Calculated properties

Within GW (G0W0@PBE), SnPtS2Se2 (#10) is found to have a calculated minimum direct band gap of 1.088 eV.